First-principles data

Formula	Symmetry	Case	Theory	Result	measured
GdLi3Sb2	P-3m1	-	PET-OMat-S (machine-learned potential)	K_0 42 GPa	-
orthorhombic-I ZrO2	Pbca	-0.8% biaxial strain in the (001) plane	r²SCANh	computed band-gap energy 5.22 eV	unstrained ZrO2 (phase not stated): band gap 5.8 eV
paramontroseite vanadium dioxide	-	+1% [001] uniaxial strain	r2SCAN	total magnetic moment per atom 0.33 μB per atom	-
Ga4InP2Sb3	Imm2	-	PET-MAD-S 1.6 (machine-learned potential)	heat of formation -0.26 eV per atom	-
n-butane (C4H10)	-	pressurized to 3 GPa	HSE06+D3	volume 6.3 A^3/atom	-
Mo6Ta	I4/mmm	-	PBEsol	volume 15.6 A^3/atom	-
CuHf	Pm-3m	-	r2SCAN	computed band-gap energy 0.00 eV	-
pentaborane(9)	I4mm	-	optB88-vdW	computed minimum direct energy gap 5.409 eV	-